CH₂ on the dmpd-covered Ru(0001) surface (1.3 dmpd nm⁻²), 1.59 nm² cell, dmpd: 2,4-dimethylpentadienyl by RPBE//rev-vdW-DF2 (remark: the same calculation in rev-vdW-DF2 missed its lab check on clean surfaces; the clean surface's cell may differ in width) => adsorption energy difference from the bare surface (positive if weaker) 0.04 eV